DFT results

Compound	Space group	System	Theory	θD from elastic constants [K]
Ca2Al2Ga2SnGe	Cmmm	1 + 1 superlattice	PET-OMAD-S (machine-learned potential)	313.8
LaYAu2O4	P-3m1	1 + 1 superlattice	MACE-MPA-0 (machine-learned potential)	241.0
CdTiAlGa	Pmmm	1 + 1 superlattice	MACE-MPA-0 (machine-learned potential)	386.1
Mn2CoNi	Cmmm	-	PET-OMat-S (machine-learned potential)	536.0